Simulation summary

Se-substituted zinc blende Zn0.67Mg0.33O (2.08% of anion sites), σ = 0, single SQS configuration, Zn32Mg16O47Se | r2SCAN+rVV10 | effective coordination number of selenium 4.0 | mean bond length of selenium atoms 2.339 angstrom